Simulation summary

Crystal & Space group & Case & measured & Theory & Result \\
\hline
Fe$_{6}$HfGe$_{6}$ & P6/mmm & -1.6% biaxial strain in the (10-10) plane & - & AM05 & computed band gap 0.0 eV \\
zirconium molybdate & C2/m & +0.8% uniaxial strain along [001] & unstrained ZrMo2O8 (monoclinic, C2/c): density 4.771 g/cm³ (powder, X-ray density, X-ray diffraction) & r2SCAN+D3(BJ) & unit-cell parameter a 9.783 Å; cell length b 6.010 Å; unit-cell parameter c 5.488 Å; volumetric mass density 4.243 g/cm^3; mean nearest-neighbour (NN) spacing 1.790 Å; minimum first-shell distance around O 1.717 Å \\